- W(110) (clean surface), Cl atom (bonded to 3 W of the surface; one of 3 alike) of reacted NbCl5 (split into Cl2Nb (on W) and 3 × Cl (on W)), adsorbed at an areal density of 0.88/nm²: r2SCAN+rVV10 (remark: other products may be lower) shortest bond length Cl-W (to the surface) 2.47 Å, longest bond length Cl-W (to the surface) 2.70 Å, height above the adsorbate-free surface's top heavy atom 1.9 Å